| crystal | case | functional | remark | intrinsic-atomic-orbital (IAO) charge of Si (ground state) [e] |
|---|---|---|---|---|
| nitrided Si(001)/SiO2 stack | Si atom (bonded to 1 N at 1.71 Å, 1 H at 1.78 Å and 2 Si at 2.32 to 2.36 Å; bonded to the added H; 1.3 Å into the Si from the interface) at a regular Si-Si bond with added H (charge +1; 1.2 Å into the Si from the interface) in a stack | HSE06 hybrid DFT | one small model of the interface | 0.67 |